When the acid hydrolysis of the Si-O bond in Si(OH)3-OH by aqueous H3O⁺ (6 further explicit waters, etchant at 1 mol/L, associative path) is calculated with ωB97M-V/SMD//B3LYP-D4 (remark: this method missed its lab check; probably too high, as the hydronium must stay beside the bond), the electronic energy change on forming the reactant complex from the isolated reactants is -51.9 kJ/mol, the electronic energy change from the isolated reactants to the first TS (silicon–oxygen bond formation and hydrogen transfer) is 2.9 kJ/mol, the ΔE_elec of the first intermediate (adduct) vs. separated reactants is -16.5 kJ/mol, the electronic energy change from the isolated reactants to transition state 2 (hydrogen transfer) is -6.6 kJ/mol, the electronic energy of the addition intermediate Int2 relative to the separated-reactant asymptote is -16.1 kJ/mol and the electronic energy of TS3 (Si-O bond cleavage) relative to the separated reactants is -6.9 kJ/mol.
We ran ωB97M-V/SMD//B3LYP-D4 on F⁻ attack on a WO2(OH)-OWO2OH cluster representing WO3 with W–O bond rupture in aqueous medium (no further explicit waters, etchant at 1 mol/L, a path on which the metal first binds the new group) (remark: this method missed its lab check; includes the metal's uptake of water; the metal may hold too few waters; with so few waters the separated reactants lie too high, so the etchant seems too reactive; forms with a further bridge, which can be much lower, were left out) and found that its electronic energy change on forming the reactant complex from the isolated reactants is -116.2 kJ/mol, its electronic energy change from the isolated reactants to the first TS (tungsten–fluorine bond formation and hydrogen transfer) is -105.9 kJ/mol, its electronic energy of the pre-cleavage intermediate bearing a new non-water ligand on the metal, referenced to the free reactants is -152.8 kJ/mol, its electronic energy of the second transition state (W–O bond breaking with hydrogen transfer) with respect to the isolated reactants is -105.5 kJ/mol and its electronic energy change from the isolated reactants to the product complex is -122.8 kJ/mol.
We ran ωB97M-V/SMD//B3LYP-D4 on Ga–Sb bond cleavage in GaCl2(H2O)-SbH2 (a cluster model of GaSb) by OH⁻ in aqueous solution (3 further explicit waters, etchant at 1 mol/L, hydrolysis) (remark: this method missed its lab check; includes the metal's uptake of water; the metal may hold too few waters) and found that its electronic energy change on forming the reactant complex from the isolated reactants is -134.6 kJ/mol, its electronic energy of TS1 relative to separated reactants, Ga–O forming and Ga–Sb breaking is -35.5 kJ/mol, its electronic energy of the intermediate relative to the separated reactants (with the bond broken and no new group other than water on the metal) is -51.5 kJ/mol and its electronic energy change from the isolated reactants to transition state 2 (hydrogen transfer) is -35.0 kJ/mol.
When Si-O bond cleavage in Si(CH2CH2CF3)(OH)2-OSiH3 by HF2⁻ in water (cluster model of a low-k film or silane monolayer) (3 further explicit waters, etchant at 1 mol/L, associative path) is calculated with ωB97M-V/SMD//B3LYP-D4 (remark: this method missed its lab check), the electronic energy change on forming the reactant complex from the isolated reactants is -48.8 kJ/mol, the electronic energy ΔE of the first TS (formation of the silicon-fluorine bond) with the isolated reactants as zero is -19.8 kJ/mol, the electronic energy change on forming the intermediate adduct from the isolated reactants is -35.0 kJ/mol, the electronic energy of the second transition state (Si–O bond breaking with hydrogen transfer) with respect to the isolated reactants is -28.6 kJ/mol and the electronic energy change from the isolated reactants to the product complex is -57.7 kJ/mol.
When the aqueous cleavage of the Ge-O bond of Ge(OH)3-OGe(OH)3 (a cluster model of GeO2) by HF (4 further explicit waters, etchant at 1 mol/L, associative path) is calculated with ωB97M-V/SMD//B3LYP-D4 (remark: this method missed its lab check), the electronic energy change on forming the reactant complex from the isolated reactants is -66.6 kJ/mol, the electronic energy ΔE of the first TS (formation of the germanium-fluorine bond) with the isolated reactants as zero is -47.9 kJ/mol, the electronic energy change on forming the intermediate adduct from the isolated reactants is -73.5 kJ/mol, the electronic energy of the second transition state (Ge–O bond breaking with hydrogen transfer) with respect to the isolated reactants is -40.4 kJ/mol and the electronic energy change from the isolated reactants to the product complex is -67.4 kJ/mol.
When Si–O bond cleavage in Si(OSiH3)2(OH)-OH (SiO2 cluster model) by two HF molecules in aqueous solution (3 further explicit waters, etchant at 1 mol/L, its parts already together, associative path) is calculated with ωB97M-V/SMD//B3LYP-D4 (remark: this method missed its lab check), the electronic energy change on forming the reactant complex from the isolated reactants is -36.4 kJ/mol, the electronic energy change from the isolated reactants to the first TS (silicon–fluorine bond formation and hydrogen transfer) is -18.7 kJ/mol, the ΔE_elec of the first intermediate (adduct) vs. separated reactants is -34.5 kJ/mol, the electronic energy change from the isolated reactants to transition state 2 (hydrogen transfer) is -26.6 kJ/mol, the electronic energy of the addition intermediate Int2 relative to the separated-reactant asymptote is -51.4 kJ/mol and the electronic energy of TS3 (Si-O bond cleavage) relative to the separated reactants is -37.4 kJ/mol.
When Si-O bond breaking by H3PO4(aq) in SiO2 modeled as a Si(OH)2F-OSiH3 cluster (4 further explicit waters, etchant at 1 mol/L, associative path) is calculated with ωB97M-V/SMD//B3LYP-D4 (remark: this method missed its lab check), the electronic energy change on forming the reactant complex from the isolated reactants is -54.1 kJ/mol, the electronic energy ΔE of the first TS (formation of the silicon-oxygen bond) with the isolated reactants as zero is -30.2 kJ/mol, the electronic energy change on forming the intermediate adduct from the isolated reactants is -47.2 kJ/mol, the electronic energy of the second transition state (Si–O bond breaking with hydrogen transfer) with respect to the isolated reactants is -6.7 kJ/mol and the electronic energy change from the isolated reactants to the product complex is -26.8 kJ/mol.
We ran ωB97M-V/SMD//B3LYP-D4 on Si-O bond breaking by H3PO4(aq) in SiO2 modeled as a Si(OH)2F-OSi(OH)3 cluster (4 further explicit waters, etchant at 1 mol/L, associative path) (remark: this method missed its lab check) and found that its electronic energy change on forming the reactant complex from the isolated reactants is -71.2 kJ/mol, its electronic energy change from the isolated reactants to the first TS (silicon–oxygen bond formation and hydrogen transfer) is -48.4 kJ/mol, its ΔE_elec of the first intermediate (adduct) vs. separated reactants is -62.7 kJ/mol, its electronic energy change from the isolated reactants to transition state 2 (hydrogen transfer) is -16.7 kJ/mol, its electronic energy of the addition intermediate Int2 relative to the separated-reactant asymptote is -28.3 kJ/mol and its electronic energy of TS3 (Si-O bond cleavage) relative to the separated reactants is -28.4 kJ/mol.
When Zr-O bond breaking by HCl(aq) in ZrO2 modeled as a Zr(OH)F2-OZr(OH)3 cluster (3 further explicit waters, etchant at 1 mol/L, its parts already together, a path on which the metal first binds the new group) is calculated with ωB97M-V/SMD//B3LYP-D4 (remark: this method missed its lab check; includes the metal's uptake of water; the metal may hold too few waters; forms with a further bridge, which can be much lower, were left out), the electronic energy change on forming the reactant complex from the isolated reactants is -177.2 kJ/mol, the electronic energy ΔE of the first TS (formation of the zirconium-chlorine bond) with the isolated reactants as zero is -159.8 kJ/mol, the electronic energy of the pre-cleavage intermediate bearing a new non-water ligand on the metal, referenced to the free reactants is -196.4 kJ/mol, the electronic energy change from the isolated reactants to transition state 2 (Zr-O bond dissociation) is -137.2 kJ/mol and the electronic energy change from the isolated reactants to the product complex is -154.0 kJ/mol.
When aqueous OH⁻ attack on the Si-H bond of SiH2(SiH3)-H, a cluster model of silicon, in the presence of N(CH3)4⁺ (3 further explicit waters, etchant at 1 mol/L, its parts already together, associative path) is calculated with ωB97M-V/SMD//B3LYP-D4 (remark: this method missed its lab check), the electronic energy change on forming the reactant complex from the isolated reactants is -19.3 kJ/mol, the electronic energy ΔE of the first TS (formation of the silicon-oxygen bond) with the isolated reactants as zero is -18.0 kJ/mol, the electronic energy change on forming the intermediate adduct from the isolated reactants is -31.9 kJ/mol, the second-transition-state electronic energy ΔE measured from the isolated reactants (Si–H bond scission accompanied by H transfer) is 18.5 kJ/mol and the electronic energy change from the isolated reactants to the product complex is -94.4 kJ/mol.
When H3PO4-mediated Ge–O cleavage of Ge(OH)F2-OSiH3 in water (cluster model for the oxide of SiGe) (3 further explicit waters, etchant at 1 mol/L, associative path) is calculated with ωB97M-V/SMD//B3LYP-D4 (remark: this method missed its lab check), the electronic energy change on forming the reactant complex from the isolated reactants is -54.9 kJ/mol, the electronic energy change from the isolated reactants to the first TS (germanium–oxygen bond formation and hydrogen transfer) is -50.7 kJ/mol, the ΔE_elec of the first intermediate (adduct) vs. separated reactants is -90.9 kJ/mol, the TS2 electronic energy referenced to the free reactants (Ge-O bond-forming step) is -64.9 kJ/mol, the electronic energy of the addition intermediate Int2 relative to the separated-reactant asymptote is -92.7 kJ/mol and the electronic energy change from the separated reactants to transition state 3 (hydrogen transfer) is -83.4 kJ/mol.
When HF2⁻-mediated Si–Si scission of Si(OH)3-Si(SiH3)2GeH3 (a cluster representing SiGe) in aqueous medium (3 further explicit waters, etchant at 1 mol/L, associative path) is calculated with ωB97M-V/SMD//B3LYP-D4 (remark: this method missed its lab check), the electronic energy change on forming the reactant complex from the isolated reactants is -59.3 kJ/mol, the electronic energy change from the isolated reactants to the first TS (silicon–fluorine bond formation and hydrogen transfer) is -32.2 kJ/mol, the ΔE_elec of the first intermediate (adduct) vs. separated reactants is -47.7 kJ/mol, the relative electronic energy of TS2 (Si–Si scission, separated reactants = 0) is -39.3 kJ/mol, the ΔE_elec of INT2 (bond broken, new group on the center) vs. separated reactants is -65.1 kJ/mol and the electronic energy change from the separated reactants to transition state 3 (hydrogen transfer) is -49.2 kJ/mol.
When the aqueous cleavage of the Si-O bond of Si(OH)3-OH by water (helped by F⁻) (3 further explicit waters, etchant at 1 mol/L, associative path) is calculated with ωB97M-V/SMD//B3LYP-D4 (remark: this method missed its lab check), the electronic energy change on forming the reactant complex from the isolated reactants is -61.1 kJ/mol, the ΔEel(separated reactants → TS1, Si–O formation + 2 H transfers) is 16.8 kJ/mol, the ΔE_elec of the first intermediate (adduct) vs. separated reactants is -14.6 kJ/mol, the relative electronic energy of TS2 (2 H transfers, separated reactants as zero) is 10.8 kJ/mol, the electronic energy of the addition intermediate Int2 relative to the separated-reactant asymptote is -15.7 kJ/mol and the electronic energy of TS3 (Si-O bond cleavage) relative to the separated reactants is -13.8 kJ/mol.
We ran ωB97M-V/SMD//B3LYP-D4 on Si–N bond cleavage in Si(NHSiH3)(OH)2-NHSiH3 (a silicon nitride cluster model) by HF2⁻ with NH4⁺ in aqueous solution (3 further explicit waters, etchant at 1 mol/L, its parts already together, associative path) (remark: this method missed its lab check) and found that its electronic energy change on forming the reactant complex from the isolated reactants is -52.4 kJ/mol, its electronic energy ΔE of the first TS (formation of the silicon-fluorine bond) with the isolated reactants as zero is -21.2 kJ/mol, its ΔE_elec of the first intermediate (adduct) vs. separated reactants is -43.4 kJ/mol, its electronic energy change from the isolated reactants to transition state 2 (hydrogen transfer) is -33.2 kJ/mol, its electronic energy of the addition intermediate Int2 relative to the separated-reactant asymptote is -82.2 kJ/mol and its electronic energy of TS3 (Si-N bond cleavage) relative to the separated reactants is -72.5 kJ/mol.
We ran ωB97M-V/SMD//B3LYP-D4 on the aqueous cleavage of the Ge-O bond of Ge(GeH3)2(OH)-OGeH3 (a cluster model of germanium's native oxide) by F⁻ (3 further explicit waters, etchant at 1 mol/L, associative path) (remark: this method missed its lab check) and found that its electronic energy change on forming the reactant complex from the isolated reactants is -47.8 kJ/mol, its electronic energy ΔE of the first TS (formation of the germanium-fluorine bond) with the isolated reactants as zero is -28.7 kJ/mol, its electronic energy change on forming the intermediate adduct from the isolated reactants is -38.0 kJ/mol, its electronic energy of the second transition state (Ge–O bond breaking with hydrogen transfer) with respect to the isolated reactants is 10.1 kJ/mol and its electronic energy change from the isolated reactants to the product complex is -10.3 kJ/mol.
We ran ωB97M-V/SMD//B3LYP-D4 on the aqueous oxidation of the Si-H bond of Si(OSiH3)2(SiH3)-H (a cluster model of silicon's native oxide) by H2O2 with F⁻ (3 further explicit waters, etchant at 1 mol/L, its parts already together, multistep oxidation) (remark: this method missed its lab check) and found that its electronic energy change on forming the reactant complex from the isolated reactants is -29.1 kJ/mol, its electronic energy change from the isolated reactants to the first TS (silicon–oxygen bond formation and hydrogen transfer) is -5.1 kJ/mol, its electronic energy change on forming the intermediate adduct from the isolated reactants is -13.5 kJ/mol, its TS2 electronic energy relative to separated reactants (H-O forms, Si-H breaks, O-O breaks, H transfer) is 37.0 kJ/mol and its electronic energy change from the isolated reactants to the product complex is -498.9 kJ/mol.
When the aqueous cleavage of the Si-C bond of Si(OH)3-CH3 (a cluster model of a low-k organosilicate) by acid hydrolysis with H3O⁺ (2 further explicit waters, etchant at 1 mol/L, dissociative path) is calculated with ωB97M-V/SMD//B3LYP-D4 (remark: this method missed its lab check; probably too high, as the hydronium must stay beside the bond), the electronic energy change on forming the reactant complex from the isolated reactants is -38.3 kJ/mol, the electronic energy of the first transition state relative to the separated reactants (Si-C breaks and H transfer) is 115.8 kJ/mol, the electronic energy of the first intermediate relative to the separated reactants (with the bond broken and nothing in its place) is 86.4 kJ/mol, the electronic energy change from the isolated reactants to transition state 2 (hydrogen transfer) is 96.1 kJ/mol, the electronic energy of the second intermediate relative to the separated reactants (with the bond broken and nothing in its place) is 97.7 kJ/mol and the electronic energy of the third transition state relative to the separated reactants (Si-O forms and 2 H transfers) is 107.2 kJ/mol.
We ran ωB97M-V/SMD//B3LYP-D4 on the oxidation of the Ge–Ge bond in the germanium cluster model GeH2(GeH3)–GeH3 by HO2⁻ in aqueous solution (2 further explicit waters, etchant at 1 mol/L, one-step oxidation) (remark: this method missed its lab check) and found that its electronic energy change on forming the reactant complex from the isolated reactants is -25.7 kJ/mol, its electronic energy of the transition state relative to the separated reactants (2 Ge-O bonds form, Ge-Ge breaks, O-O breaks and H transfer) is 67.6 kJ/mol and its electronic energy change from the isolated reactants to the product complex is -370.7 kJ/mol.
We ran ωB97M-V/SMD//B3LYP-D4 on the aqueous cleavage of the Si-O bond of Si(OH)3-OC(O)CH3 (a cluster model of deposited SiO2) by HF with H3O⁺ (3 further explicit waters, etchant at 1 mol/L, its parts already together, associative path) (remark: this method missed its lab check) and found that its electronic energy change on forming the reactant complex from the isolated reactants is -44.1 kJ/mol, its electronic energy change from the isolated reactants to the first TS (silicon–fluorine bond formation and hydrogen transfer) is -24.3 kJ/mol, its electronic energy change on forming the intermediate adduct from the isolated reactants is -81.0 kJ/mol, its electronic energy change from the isolated reactants to transition state 2 (Si-O bond dissociation) is -65.2 kJ/mol and its electronic energy change from the isolated reactants to the product complex is -92.7 kJ/mol.
We ran ωB97M-V/SMD//B3LYP-D4 on Ge-Si bond oxidation in an aqueous medium with ClO⁻ as the oxidant (SiGe represented by a Ge(SiH3)3-SiH3 cluster) (3 further explicit waters, etchant at 1 mol/L, multistep oxidation) (remark: this method missed its lab check) and found that its electronic energy change on forming the reactant complex from the isolated reactants is -30.8 kJ/mol, its electronic energy ΔE of the first TS (formation of the silicon-oxygen bond) with the isolated reactants as zero is -28.8 kJ/mol, its bond-intact intermediate electronic energy relative to separated reactants is -30.2 kJ/mol, its electronic energy of the second transition state relative to the separated reactants (Ge-O forms, Ge-Si breaks and O-Cl breaks) is -19.6 kJ/mol and its electronic energy change from the isolated reactants to the product complex is -427.5 kJ/mol.
We ran ωB97M-V/SMD//B3LYP-D4 on the aqueous oxidation of the Si-Si bond of SiF3-SiH2PH2 (a cluster model of phosphorus-doped silicon) by peracetic acid (3 further explicit waters, etchant at 1 mol/L, multistep oxidation) (remark: this method missed its lab check) and found that its electronic energy change on forming the reactant complex from the isolated reactants is -28.0 kJ/mol, its electronic energy change from the isolated reactants to the first TS (silicon–oxygen bond formation and hydrogen transfer) is -15.1 kJ/mol, its electronic energy change on forming the intermediate adduct from the isolated reactants is -36.3 kJ/mol, its electronic energy of the second transition state relative to the separated reactants (2 Si-O bonds form, Si-Si breaks and O-O breaks) is -5.9 kJ/mol and its electronic energy change from the isolated reactants to the product complex is -590.7 kJ/mol.
We ran ωB97M-V/SMD//B3LYP-D4 on Si-O bond breaking by aqueous HF/HCl etchant in the Si(CH3)2(OH)-OSiH3 cluster model of low-k carbon-doped oxide (3 further explicit waters, etchant at 1 mol/L, its parts already together, associative path) (remark: this method missed its lab check) and found that its electronic energy change on forming the reactant complex from the isolated reactants is -47.4 kJ/mol, its electronic energy change from the isolated reactants to the first TS (silicon–fluorine bond formation and hydrogen transfer) is -1.7 kJ/mol, its ΔE_elec of the first intermediate (adduct) vs. separated reactants is -16.9 kJ/mol, its electronic energy change from the isolated reactants to transition state 2 (hydrogen transfer) is -10.2 kJ/mol, its electronic energy of the addition intermediate Int2 relative to the separated-reactant asymptote is -15.6 kJ/mol and its electronic energy of the third transition state (Si–O bond breaking with hydrogen transfer) with respect to the isolated reactants is -12.1 kJ/mol.
We ran ωB97M-V/SMD//B3LYP-D4 on Zr-O bond breaking by HF(aq) in ZrO2 modeled as a Zr(OH)F2-OZr(OH)3 cluster (3 further explicit waters, etchant at 1 mol/L, a path on which the metal first binds the new group) (remark: this method missed its lab check; includes the metal's uptake of water; the metal may hold too few waters; forms with a further bridge, which can be much lower, were left out) and found that its electronic energy change on forming the reactant complex from the isolated reactants is -153.5 kJ/mol, its electronic energy change from the isolated reactants to the first TS (zirconium–fluorine bond formation and hydrogen transfer) is -122.9 kJ/mol, its electronic energy of the first intermediate (bond intact, new non-water ligand on the metal) relative to the separated reactants is -209.6 kJ/mol, its electronic energy change from the isolated reactants to transition state 2 (hydrogen transfer) is -148.1 kJ/mol, its electronic energy, with respect to the isolated reactants, of the second intermediate with the bond unbroken and a new group other than H2O bound to the metal centre is -206.2 kJ/mol and its electronic energy of TS3 (Zr-O bond cleavage) relative to the separated reactants is -151.0 kJ/mol.
We ran ωB97M-V/SMD//B3LYP-D4 on Si–Ge bond oxidation in Si(GeH3)(OH)2-GeH3 (SiGe cluster model) by aqueous H2O2 (no further explicit waters, etchant at 1 mol/L, one-step oxidation) (remark: this method missed its lab check) and found that its electronic energy change on forming the reactant complex from the isolated reactants is -23.2 kJ/mol, its electronic energy of the transition state relative to the separated reactants (Si-O forms, Ge-O forms, Si-Ge breaks, O-O breaks and H transfer) is 89.4 kJ/mol and its electronic energy change from the isolated reactants to the product complex is -508.4 kJ/mol.
We ran ωB97M-V/SMD//B3LYP-D4 on the aqueous cleavage of the Si-Sb bond of Si(OH)3-SbH2 (a cluster model of antimony-doped silicon) by HF (3 further explicit waters, etchant at 1 mol/L, associative path) (remark: this method missed its lab check) and found that its electronic energy change on forming the reactant complex from the isolated reactants is -30.6 kJ/mol, its ΔEel(separated reactants → TS1, Si–F formation + 2 H transfers) is -6.5 kJ/mol, its ΔE_elec of the first intermediate (adduct) vs. separated reactants is -32.7 kJ/mol, its electronic energy change from the isolated reactants to transition state 2 (Si-Sb bond dissociation) is -23.1 kJ/mol, its ΔE_elec of INT2 (bond broken, new group on the center) vs. separated reactants is -40.1 kJ/mol and its electronic energy change from the separated reactants to transition state 3 (hydrogen transfer) is -36.0 kJ/mol.
When the aqueous oxidation of the Si-B bond of Si(OH)3-BH3⁻ (a cluster model of boron-doped silicon) by HO2⁻ (3 further explicit waters, etchant at 1 mol/L, one-step oxidation) is calculated with ωB97M-V/SMD//B3LYP-D4 (remark: this method missed its lab check; continuum solvation is poor at so high a charge), the electronic energy change on forming the reactant complex from the isolated reactants is -48.5 kJ/mol, the electronic energy of the transition state relative to the separated reactants (Si-O forms, B-O forms, Si-B breaks, O-O breaks and H transfer) is 27.6 kJ/mol and the electronic energy change from the isolated reactants to the product complex is -551.0 kJ/mol.
We ran ωB97M-V/SMD//B3LYP-D4 on aqueous Si-O hydrolysis of the Si(OH)2-O bond in the ring cluster Si(OH)2O(SiH2O)3 (model of SiO2), NH3-assisted (3 further explicit waters, etchant at 1 mol/L, associative path) (remark: this method missed its lab check) and found that its electronic energy change on forming the reactant complex from the isolated reactants is -63.4 kJ/mol, its electronic energy change from the isolated reactants to the first TS (silicon–oxygen bond formation and hydrogen transfer) is -24.8 kJ/mol, its electronic energy change on forming the intermediate adduct from the isolated reactants is -49.4 kJ/mol, its electronic energy change from the isolated reactants to transition state 2 (Si-O bond dissociation) is -17.4 kJ/mol and its electronic energy change from the isolated reactants to the product complex is -62.3 kJ/mol.
When the aqueous cleavage of the Ta-O bond of TaO(OH)2-OTaO(OH)2 (a cluster model of Ta2O5) by HF (6 further explicit waters, etchant at 1 mol/L, a path on which the metal first binds the new group) is calculated with ωB97M-V/SMD//B3LYP-D4 (remark: this method missed its lab check; includes the metal's uptake of water; the metal may hold too few waters; forms with a further bridge, which can be much lower, were left out), the electronic energy change on forming the reactant complex from the isolated reactants is -193.4 kJ/mol, the ΔEel(separated reactants → TS1, Ta–F formation + 2 H transfers) is -153.3 kJ/mol, the electronic energy of the first intermediate (bond intact, new non-water ligand on the metal) relative to the separated reactants is -224.0 kJ/mol, the electronic energy change from the isolated reactants to transition state 2 (hydrogen transfer) is -175.8 kJ/mol, the electronic energy, with respect to the isolated reactants, of the second intermediate with the bond unbroken and a new group other than H2O bound to the metal centre is -207.7 kJ/mol and the electronic energy of TS3 (Ta-O bond cleavage) relative to the separated reactants is -157.5 kJ/mol.
When the aqueous cleavage of the Ge-Ge bond of GeH2(OH)-GeH3 (a cluster model of germanium) by OH⁻ with N(CH3)4⁺ (3 further explicit waters, etchant at 1 mol/L, its parts already together, associative path) is calculated with ωB97M-V/SMD//B3LYP-D4 (remark: this method missed its lab check), the electronic energy change on forming the reactant complex from the isolated reactants is -52.6 kJ/mol, the electronic energy change from the isolated reactants to the first TS (germanium–oxygen bond formation and hydrogen transfer) is -16.2 kJ/mol, the ΔE_elec of the first intermediate (adduct) vs. separated reactants is -39.8 kJ/mol, the relative electronic energy of TS2 (Ge–Ge scission, separated reactants = 0) is 0.4 kJ/mol, the ΔE_elec of INT2 (bond broken, new group on the center) vs. separated reactants is -15.0 kJ/mol and the electronic energy change from the separated reactants to transition state 3 (hydrogen transfer) is 26.2 kJ/mol.
When the aqueous oxidation of the Ge-Si bond of Ge(SiH3)2(OH)-SiH3 (a cluster model of SiGe) by H2O2 with NH3 (3 further explicit waters, etchant at 1 mol/L, its parts already together, multistep oxidation) is calculated with ωB97M-V/SMD//B3LYP-D4 (remark: this method missed its lab check), the electronic energy change on forming the reactant complex from the isolated reactants is -39.5 kJ/mol, the electronic energy change from the isolated reactants to the first TS (silicon–oxygen bond formation and hydrogen transfer) is -15.8 kJ/mol, the bond-intact intermediate electronic energy relative to separated reactants is -34.0 kJ/mol, the electronic energy of the second transition state relative to the separated reactants (Ge-O forms, Ge-Si breaks and O-O breaks) is -14.4 kJ/mol and the electronic energy change from the isolated reactants to the product complex is -487.7 kJ/mol.
We ran ωB97M-V/SMD//B3LYP-D4 on Hf-O bond breaking by HF(aq) in HfO2 modeled as a Hf(OH)3-OHf(OH)3 cluster (1 further explicit water, etchant at 1 mol/L, a path on which the metal first binds the new group) (remark: this method missed its lab check; includes the metal's uptake of water; the metal may hold too few waters; forms with a further bridge, which can be much lower, were left out) and found that its electronic energy change on forming the reactant complex from the isolated reactants is -76.1 kJ/mol, its electronic energy change from the isolated reactants to the first TS (hafnium–fluorine bond formation and hydrogen transfer) is -71.5 kJ/mol, its electronic energy of the first intermediate (bond intact, new non-water ligand on the metal) relative to the separated reactants is -153.9 kJ/mol, its electronic energy change from the isolated reactants to transition state 2 (hydrogen transfer) is -82.0 kJ/mol, its electronic energy, with respect to the isolated reactants, of the second intermediate with the bond unbroken and a new group other than H2O bound to the metal centre is -149.3 kJ/mol and its electronic energy of TS3 (Hf-O bond cleavage) relative to the separated reactants is -87.1 kJ/mol.
When the aqueous cleavage of the Si-Cl bond of Si(SiH3)3-Cl (a cluster model of silicon after a halogen's etch) by HF (6 further explicit waters, etchant at 1 mol/L, associative path) is calculated with ωB97M-V/SMD//B3LYP-D4 (remark: this method missed its lab check), the electronic energy change on forming the reactant complex from the isolated reactants is -33.4 kJ/mol, the electronic energy change on forming the intermediate adduct from the isolated reactants is -65.0 kJ/mol and the electronic energy change from the isolated reactants to the product complex is -81.7 kJ/mol.